formula & symmetry & system & method & remark & result \\
\hline
clean NiAl(110) & - & Cl atom (bonded to W, and to Al of the surface; Cl-W 2.43 Å, Cl-surface Al 2.34 Å; one of 2 alike) of intact adsorbed WOCl4, surface coverage 1.08 nm⁻² & r2SCAN ΔSCF on r2SCAN+rVV10 geometries & its lab check passed, but had no case like this; partly dissociated, with a bond stretched by over 18% & Cl 2p3/2 binding energy (referenced to the Fermi level, calibrated to one measured line) 198.92 eV \\
aqueous cleavage of the Si-Sb bond of SiH2(OH)-SbH2 (a cluster model of antimony-doped silicon) by water (helped by NH3) & - & associative pathway, 3 additional explicit waters, etchant concentration 1 mol/L & r2SCAN-D4/SMD//B3LYP-D4 & this method missed its lab check & ΔG of the reactant complex vs. separated reactants (25 °C) 3.8 kJ mol⁻¹; activation free energy ΔG‡ from the isolated reactants to TS1 at 25 °C (H transfer with formation of the Si-O bond) 41.0 kJ mol⁻¹; Gibbs free energy at 25 °C of adduct intermediate Int1 referenced to the infinitely separated reactants 38.0 kJ mol⁻¹; free energy of the second transition state (Si–Sb bond breaking) relative to the isolated reactants at 25 °C 45.5 kJ mol⁻¹; second-intermediate free energy referenced to the free reactants (bond broken, entering group bonded to the centre, 25 °C) -14.2 kJ mol⁻¹; free energy of the H-transfer transition state TS3 relative to the isolated reactants at 25 °C -0.8 kJ mol⁻¹ \\
amorphous SiO$_2$ containing one OH for every six silicon atoms (simulated as Si$_{36}$O$_{75}$H$_6$) & - & reaction Si-OH + HBr → Si-Br + H2O of one molecule with one Si-OH bond, for one reaction site picked to give a low-energy transition state, where O joining 1 H and 1 Si at 125° is displaced from Si bonded to 4 O, breaking a 1.61 Å bond & rev-vdW-DF2 on r2SCAN+rVV10 geometries & not checked against measurements; the glass is a bond-switching model & reactant complex energy with respect to the isolated molecule and the empty glass -0.09 eV \\
reactant complex for gas-phase oxidative addition of HBr to Ru(CO)$_3$ to give RuHBr(CO)$_3$ & - & spin multiplicity 1 & ωB97M-V//ωB97X-D3(BJ) & not checked against measurements & enthalpy relative to the separated reactants at 298 K -72.2 kJ mol⁻¹ \\
SiH2Cl2 adsorbed on bare diamond(100), with symmetric dimers (2×1) & - & coverage 0.99 per nm², reacted: split into SiHCl2 (on C) and H (on C), 1 Si-H bond opened & r2SCAN+rVV10 & this method missed its lab check; other products may be lower & reactive chemisorption energy, gas-phase reference (negative = exothermic) -4.15 eV \\
inward migration of atomic boron at the (10-10) surface of ruthenium & - & 1.4 B/nm², most stable site at depth ≤ 2.15 Å → most stable site at 2.15–4.3 Å depth & RPBE on rescaled rev-vdW-DF2 geometries & not checked against measurements; a host atom moved far off its site & zero-point-exclusive overall barrier height 2.41 eV \\
α-cristobalite SiO$_2$(101) surface with 4.9 single silanol groups/nm² & - & reaction O-SiHCl(OH)* + H2O → O-SiH(OH)2* + HCl (co-reactant's ligand exchange; following O-H* + SiHCl3 → O-SiHCl2* + HCl and then O-SiHCl2* + H2O → O-SiHCl(OH)* + HCl; the grafted Si is bonded to one O of the surface), 1.63 nm² supercell & r2SCAN+rVV10 & - & slab HOMO energy vs. vacuum before reaction -8.20 eV; slab LUMO energy relative to vacuum before the reaction step -1.55 eV; post-reaction HOMO level of the slab relative to E$_{vac}$ (any gaseous by-product removed) -8.00 eV; slab LUMO energy relative to vacuum after the reaction step (any gaseous product removed) -1.58 eV \\
GaAs & F-43m & O on As's site at the As core of the Frank partial of vacancy type, Burgers vector 1/3⟨111⟩, line along ⟨110⟩, fault plane (111), lowest core structure found, one defect per 16.0 Å of line & r2SCAN & this method missed its lab check in Si; the clean core has a lower form, which was corrected for; includes the potential of a charged line, which depends on the cell & segregation energy to the dislocation with E$_F$ at VBM + 0.09 eV, sign chosen so that positive means attraction 1.98 eV; segregation energy to the dislocation with E$_F$ at VBM + 0.85 eV, sign chosen so that positive means attraction 1.95 eV \\
reaction 5 Ti(CH3)Cl3(g) + 54 SiH2I2(g) → Ti5Si3(s) + 36 SiHI3(g) + 15 SiH3Cl(g) + 11 H2(g) + 5 CH4(g) & - & - & ωB97M-V with measured sublimation enthalpies and rev-vdW-DF2's formation energy of the solid & this method missed its lab check & ΔH$_{rxn}$(298 K) -7.16 eV \\
β-Si$_3$N$_4$ & P6$_3$/m & complex formed by Ti incorporated on the Si sublattice and Mg incorporated on the Si sublattice, charge -2, atom: Mg with 4 N at 1.94 to 1.95 Å, part of the defect & HSE06 ΔSCF on r2SCAN geometries & such values missed their lab check, which had only other elements; the frozen core may make Mg's shifts 10 to 20% too large & Mg 2p binding energy minus that of magnesium substituting for silicon in charge state -2 0.16 eV \\
otherwise H-covered 4H-SiC(11-20) & - & reaction H(g) + F* → HF(g) (abstraction by a radical) at a surface Si atom, a neighbouring C bears H, 1.07 nm² cell & HSE06-D3(BJ)//r2SCAN+rVV10 & not checked against measurements & E$_{ads}$ before reaction (negative = bound) -0.03 eV; reaction energy after desorption of the gaseous product, relative to the separated reactants 0.70 eV; reaction energy from separated reactants to adsorbed products, before desorption 0.39 eV; energy needed to release the adsorbed product into the gas phase 0.32 eV \\
N-Ga3 dangling bond near the polar GaN/Si$_3$N$_4$ interfaces & - & 0.9 Å into the GaN from interface 2, the N face, (000-1), of GaN against Si3N4, total charge 0, reaction: N• + H2 → N-H + H & HISS & one path at one site in one model; an end point may not be fully relaxed; not checked against measurements & asymptotic reaction energy (separated reactants to separated products) -0.41 eV \\